A Li_{i} center in Si2Ti [Fddd] was studied in RPBE on r2SCAN geometries (remark: not checked against measurements), where its heat of solution of Li from bulk lithium equals 2.39 eV.

A C atom (bonded to 3 H and Si; one of 3 alike) of intact adsorbed SiHMe3 on amorphous HfO2 surface at a coverage of 6.7 OH per nm² (surface coverage 0.84 nm⁻²) was studied in HSE06 ΔSCF on r2SCAN+rVV10 geometries (remark: not checked against measurements; one small patch, and a learned potential made the glass), where its core-level C 1s binding-energy shift (relative to C bonded to 3 H and Si in gaseous SiHMe3) equals -0.83 eV.

Within r2SCAN+rVV10, BF3 adsorbed on TiN(111), with a full layer of O in the places of the next N (coverage 1.08 per nm², intact) (remark: not checked against measurements; an idealized termination) is found to have an E_ad (negative values indicate attraction to the surface) of -0.36 eV.

anion dissociation (HCS⁻ → CS⁻ + H, gas phase) was studied in ωB97M-V//ωB97X-D3(BJ) (remark: not checked against measurements), where its energy of dissociation at 0 K equals 2.98 eV.

CH3OH* on F-precovered Mo(110), 7.1 F nm⁻² (1.12 nm² surface supercell) was studied in rev-vdW-DF2 (remark: this method missed its lab check on clean surfaces), where its adsorption energy, with more negative values meaning stronger binding equals -0.93 eV and its shift in adsorption energy vs. the clean surface (positive if weaker) equals -0.09 eV.

Within r2SCAN+rVV10 on rescaled rev-vdW-DF2 geometries, As substituting for one Cu atom at a depth of 5.4 Å in Cu(100) (remark: the same calculation in rev-vdW-DF2 missed its lab check on pure metals) is found to have a ΔE for host + AsH3(g) → host with As in place of one Cu + 3/2 H2(g) + Cu(s) of -0.43 eV.

Within DFT (r2SCAN), a Ga atom (bonded to 4 O; 3.44 Å from the defect) at an O vacancy holding one H (charge -1; as H on metal; the missing O was bonded to 2 Ga and 2 Zn; nearest metals Zn at 1.9 Å, Ga at 2.1 Å, Ga at 2.1 Å, Zn at 2.2 Å and Zn at 3.2 Å) in amorphous Ga-Zn oxide (Ga:Zn = 1:1) (remark: such values missed their lab check; a learned potential made the glass; metals trap two of the electrons, and in HSE06 such forms are almost never as stable as charge +1) is found to have a nuclear quadrupole coupling constant C_Q of ⁷¹Ga of 16.0 MHz and an electric field gradient asymmetry parameter of 0.51.

Within r2SCAN+rVV10//rev-vdW-DF2, cyclic CH2CH2CH2CH2CH2CH2 adsorbed on the Si-terminated (10-11) surface of hexagonal MoSi2 (remark: the same calculation in rev-vdW-DF2 missed its lab check) is found to have an adsorption energy, with more negative values meaning stronger binding of -0.47 eV and a formation energy with CH4(g) and H2(g) as reference states of 3.87 eV.

Within DFT-LDA, TiO2:Sn (α-PbO2 structure, 3 Sn_Ti in the 8-f.u. cell) (single SQS, relaxed to zero stress) (remark: the same calculation in r2SCAN+rVV10 missed its lab check; these methods wrongly put other TiO2 phases below rutile; the α-PbO2-type cell's phonons weren't tested) is found to have a relative phase energy E − E(rutile) of -31.3 meV per formula unit.

Within hybrid DFT (HSE06), Ti on In's site in InAl7N8 [Cm] (an ordered alloy) (remark: less sure for a partly filled d or f shell; the host's gap may be too narrow; this method missed its lab check) is found to have a transition level ε(+/0) measured from the VBM of 3.57 eV and a transition level ε(+/0) measured down from the CBM of 0.98 eV.

Within PW6B95-D3(BJ)//ωB97X-D3(BJ), the complex of In(SiH3)Cl2 with SiH3Cl resulting from gas-phase silyl group transfer between InCl3 and Si2H6 (2S+1 = 1) (remark: not checked against measurements) is found to have an enthalpy minus the summed enthalpies of the isolated reactants, all at 298 K of -68.5 kJ/mol.

Within r2SCAN+rVV10, one triplet O2 molecule in Al2SiO5 in non-crystalline form (energetically preferred site in one glass model, centered 2.38 Å from the nearest atom of the unperturbed network, closest approach O–Al at 2.54 Å, guest at rest) (remark: a learned potential made the glass; bonds of the glass change; the search can miss sites where the gas takes an electron or reacts; counted from a lower form of the glass) is found to have a net Bader charge on the molecule of -0.09 e, a fraction of the free-molecule spin retained on the molecule of 0.97, a bond length of the molecule of 1.228 angstrom, a maximum atomic displacement of the glass of 0.65 angstrom and a strain energy of the glass network of 0.20 eV.